DFT results

Calculations on Nb4MnC2S4 (space group P2/m) (uniaxially strained by +2% along [100]) with GGA-PBEsol yield a density of states within about 0.4 eV of the Fermi level of 0.451 states/eV per atom, a spin polarisation near the Fermi level of -13.54 %, a largest spin moment on one atom of 1.638 μB, an energy relative to the unstrained cell of 3.972 meV/atom and a uniaxial stress, positive in tension of 4.784 GPa. With rev-vdW-DF2, we obtain for molybdenum rhenium sulfide (Mo3ReS8) (space group Imm2) ((010) biaxial strain, ε = +1%) a density of states within about 0.4 eV of the Fermi level of 0.288 states/eV per atom, an energy relative to the unstrained cell of 2.157 meV/atom and a mean in-plane stress, positive in tension of 2.080 GPa. With GGA-PBE, we obtain for the Co-Pd compound Co3Pd (space group Imm2) (spin-restricted) (remark: doubtful) a density of states within about 0.4 eV of the Fermi level of 2.661 states/eV per atom and an energy relative to the ferromagnetic start of 364.7 meV per Co atom. Calculations on titanium tungsten tantalum carbide (TiWTaC3) (space group C2) with GGA-PBEsol yield a density of states within about 0.4 eV of the Fermi level of 0.355 states/eV per atom.